Computed values

HSE06+SOC predicts that electrons in ZrSnF6 (Fm-3m) has a Seebeck coefficient at 600 K (doping 1e+18 per cm³) of -718 μV/K, a Seebeck coefficient at 600 K (doping 1e+19 per cm³) of -520 μV/K, a Seebeck coefficient at 600 K (doping 1e+20 per cm³) of -324 μV/K and a Seebeck coefficient at 600 K (doping 1e+21 per cm³) of -141 μV/K.
r2SCAN meta-GGA gives Ba2CePtO6 (Fm-3m) (at 600 K) a frequency below which heat is carried in 100 nm grains (50%) of 103 cm-1 and a frequency below which heat is carried in 100 nm grains (90%) of 294 cm-1.